Computed values

The (10-10) surface of Ag2In3 in P-3m1 (12.4 Å film) was studied in DFT (PBE), where its surface energy γ equals 0.6 J/m².
ordered AgCl0.5Br0.5(11-20) in R-3m, #166 (7.9 Å thick film) was studied in DFT (PBEsol), where its surface energy γ equals 0.3 J/m².
CoNi2Si6(0 0 1) in Immm, #71 (22.6 Å thick film) was studied in DFT (PBEsol), where its surface energy γ equals 1.6 J/m².
Within PBE+D3, the (0 0 1) facet of low cristobalite (SiO2) (5.3 Å thick film) (remark: doubtful: it includes the strain energy of another functional's geometry) is found to have a surface energy γ of 2.0 J/m². When SiO2 (phase not stated) is measured, the mean surface energy is 0.3 J/m².
Within LAK, γ-P3N5(1 0 0) in Imm2, #44 (3.9 Å thick film) (remark: doubtful: it includes the strain energy of another functional's geometry) is found to have a surface energy γ of 2.9 J/m².
NbN(1 1 0) in I4_1md, #109 (7.1 Å thick film) was studied in DFT (PBEsol), where its surface energy γ equals 3.1 J/m².
GaAlNP(11-20) in P3m1, #156 (6.9 Å thick film) was studied in WC (remark: doubtful: it includes the strain energy of another functional's geometry), where its surface energy γ equals 0.5 J/m².
Within DFT (PBEsol), β-PtAl(1 1 0) (4.3 Å thick film) is found to have a surface energy γ of 1.3 J/m².